{"formula": "gaseous HfEt", "case": "name: ethylhafnium", "xc": "binary-encounter-Bethe (BEB) theory on G0W0 levels//ωB97X-D3(BJ)", "remark": "not checked against measurements", "Maxwellian electron-impact ionization rate coefficient at Te = 2 eV [m³/s]": 2.9e-15, "Maxwellian electron-impact ionization rate coefficient at Te = 3 eV [m³/s]": 1.2e-14, "Maxwellian electron-impact ionization rate coefficient at Te = 5 eV [m³/s]": 4.4e-14, "Maxwellian electron-impact ionization rate coefficient at Te = 10 eV [m³/s]": 1.4e-13}
{"formula": "the reaction TiCl4* + SiI3* → TiCl3* + SiClI3* on Si/Ti-terminated Ti5Si3(0001)", "xc": "r2SCAN+rVV10//rev-vdW-DF2", "remark": "the same calculation in rev-vdW-DF2 missed its lab check; run without spin, with rev-vdW-DF2's change with spin added; the program warned about an electronic state; close to its periodic image, so may depend on the cell's size; a much lower path may exist; the path's real top is probably higher; only an estimate, as no saddle converged", "reaction barrier referenced to the separately adsorbed reactants [eV]": 2.51}
{"formula": "structurally amorphous LaSi2", "case": "amorphized by a melt-quench cycle", "xc": "r2SCAN on PBEsol geometries", "remark": "a learned potential made the glass", "total DOS per atom at the Fermi energy [states/(eV atom)]": 0.40, "energy above the crystalline I41/amd polymorph [eV atom⁻¹]": 0.247}
{"formula": "a Si dangling bond (backed by two Si and one O) near the interface of Al-doped HfO2/SiO2 on Si(001)", "case": "0.4 Å into the Si from interface 4, the lower (001) face of Si against SiO2, total charge 0, reaction: Si• + H2 → Si-H + H", "xc": "r2SCAN+rVV10", "remark": "one path at one site in one model; the released atom ends up bonded, not free; an end point may not be fully relaxed; more than one step, with one saddle converged; the same calculation in HSE06 missed its lab check", "ETS − EFS [eV]": 0.87}
{"formula": "B-doped Si3Ge (P-4m2, 1.04% of Si sites substituted, 3.8×10²⁰ cm⁻³)", "case": "ordered alloy, periodic array of neutral dopants, site next to 4 Si, undoped r2SCAN lattice, site symmetry -42m, no SOC", "xc": "TASK on r2SCAN geometries", "remark": "not checked against measurements; another form is close in energy, and other methods may prefer it", "EV − EF (undoped host with the same number of holes in jellium) [eV]": 0.209}
{"formula": "In-Ga-Zn oxide (amorphous, 5:1:6 metal atomic ratio)", "case": "O atom (bonded to 3 In and 1 Zn; 3.21 Å from the defect) at interstitial H (charge -1; as a hydroxyl; nearest metals Zn at 2.3 Å, In at 2.5 Å, Ga at 2.8 Å, In at 3.0 Å and Zn at 3.2 Å)", "xc": "DFT-r2SCAN", "remark": "not checked against measurements; a learned potential made the glass; it may ionize in a larger cell; metals trap two of the electrons, and in HSE06 such forms are almost never as stable as charge +1; includes a lasting rearrangement of the glass; without the cell's charged background, about 0.2 eV higher per unit of positive charge; with the core hole its sign may differ", "initial-state O 1s binding energy relative to the average for oxygen in the defect-free film [eV]": 0.15, "O 1s binding energy shift in the initial-state approximation, relative to the same atom without the defect [eV]": -0.19}
{"formula": "adsorbed MoO2Cl on Si-terminated Mo3Si(110) carrying 11.8 pre-adsorbed O per nm²", "case": "1.35 nm² of surface per periodic cell", "xc": "r2SCAN+rVV10//rev-vdW-DF2", "remark": "the same calculation in rev-vdW-DF2 missed its lab check on clean surfaces; the surface itself rearranges; the layer rearranges into a higher form than its reference, and a lower one may exist; the layer has a lower arrangement that the search missed; the clean surface was searched harder than the layer", "ΔΔE_ads vs. clean surface (positive = weaker binding) [eV]": 0.11}
{"formula": "amorphous In-Ga-Zn oxide (In:Ga:Zn = 2:1:1)", "case": "O atom (bonded to 3 In; 3.60 Å from the defect) at an O vacancy holding two H (charge 0; as two H on metals; the missing O was bonded to 3 In; nearest metals In at 1.9 Å, In at 2.1 Å, In at 2.3 Å, In at 3.1 Å and Ga at 3.4 Å)", "xc": "DFT-r2SCAN", "remark": "such values missed their lab check; a learned potential made the glass", "¹⁷O quadrupolar coupling constant C_Q [MHz]": 4.14, "asymmetry parameter of the nuclear quadrupole interaction": 0.31}
{"formula": "amorphous In-Ga-O with In:Ga = 1:5", "case": "12 O atoms (those within 4 Å of the defect) at an O vacancy (charge 0; the missing O was bonded to 1 In and 2 Ga; nearest metals Ga at 1.4 Å, In at 1.7 Å, Ga at 2.6 Å, Ga at 3.5 Å and Ga at 3.5 Å)", "xc": "DFT-r2SCAN", "remark": "not checked against measurements; a learned potential made the glass; includes a lasting rearrangement of the glass", "mean initial-state ΔEB(O 1s) relative to the same atoms with no defect [eV]": -0.06}
{"formula": "an N dangling bond (backed by three Ga) near the interface of Al2SiO5 on GaN(0001)", "case": "1.0 Å into the GaN from interface 2, the N face, (000-1), of GaN against Al2SiO5, total charge +1, reaction: N-H + H on an anion → bare N + H2", "xc": "HISS", "remark": "one path at one site in one model; not checked against measurements", "initial state energy (EIS) with respect to the isolated neutral DB, gaseous H2 and a hole at the GaN valence band edge [eV]": -5.17}
{"formula": "(111) face of bare aluminum", "case": "ordered monolayer of the carboxylic acid C8H8O2 (R-COOH → RCOO* + ½ H2, R = benzyl)", "xc": "rev-vdW-DF2", "remark": "not checked against measurements; a thicker slab binds a little more weakly; a small difference, which magnifies errors", "energy change per molecule added on taking the packing density from 3.63 to 4.15 per nm² (negative if energy is released) [eV]": -0.9, "energy change per molecule added on taking the packing density from 4.15 to 4.84 per nm² (negative if energy is released) [eV]": -1.7}
{"formula": "rutile GeO2", "sg": "P42/mnm", "case": "interstitial Pd, in the growth that favours it most, with chemical potentials relative to the elements of 0 eV for Pd", "xc": "r2SCAN with HSE06 band edges", "remark": "a lower state may be missing; not checked against measurements", "defect formation energy of the +2 charge state for EF at the valence band edge [eV]": 2.04, "defect formation energy of the +1 charge state for EF at the valence band edge [eV]": 4.59, "defect formation energy of the 0 charge state for EF at the valence band edge [eV]": 7.57, "formation energy for EF in the middle of the band gap [eV]": 5.80}
{"formula": "Ir (iridium)", "sg": "Fm-3m, no. 225", "case": "complex of substitutional Si_Ir with off-centre O_Ir, cell with 108 lattice sites, actual separation 1.70 Å, nominal site separation 2.72 Å, no bridging host atom, O 2-fold coordinated to Ir", "xc": "DFT-r2SCAN", "remark": "this method missed its lab check on indium's pairs in Cu and Ag; may include binding to the vacancy beside O; the interaction reaches far, so further shells and periodic images may matter", "Eb (positive if bound) [eV]": 1.339}
{"formula": "aqueous conversion of [Ce(C2H4NO2)(H2O)6]²⁺ (dodecahedral, doublet, ligand bound by 1 O on N and 1 carbonyl O, protonated at amide N) to [Ce(C2H4NO2)(H2O)8]²⁺ (tricapped trigonal prismatic, doublet, ligand bound by 1 carbonyl O, protonated at amide N)", "case": "balanced by liquid water; ligand, in any protonation state: acetohydroxamate", "xc": "PBE0-D3(BJ)/SMD//B3LYP-D4 with no outer waters", "remark": "not checked against measurements", "standard free energy change ΔG° at 25 °C [kJ mol⁻¹]": 27.1}
{"formula": "(001) SnF4 surface", "case": "reaction Sn(C2H5)* + 3 F* → Sn vacancy + SnF3(C2H5)(g) at a top Sn atom (originally bonded to 6 F), simulation cell with a 1.65 nm² cross-section parallel to the surface", "xc": "RPBE//r2SCAN+rVV10", "remark": "not checked against measurements", "energy to desorb the etch product [eV]": 1.52}
{"formula": "the aqueous oxidation of the Ga-Sb bond of GaCl2(H2O)-SbH2 (a cluster model of GaSb) by Br2", "case": "3 further explicit waters, etchant at 1 mol/L, multistep oxidation", "xc": "ωB97M-V/SMD//B3LYP-D4", "remark": "this method missed its lab check; a deeper minimum may come first, from which it would be higher; rough, as its top isn't a saddle; the metal has fewer neighbors than in many solids, so may react far more easily than its film; the metal may hold too few waters; ωB97M-V's barriers on metals are below measured ones", "in vacuo electronic energy contribution to the free energy of activation at 25 °C [kJ mol⁻¹]": -115.4, "implicit-solvent correction to the activation free energy at 25 °C [kJ mol⁻¹]": 68.5, "thermal enthalpy contribution to ΔG‡ at 25 °C [kJ mol⁻¹]": 1.3}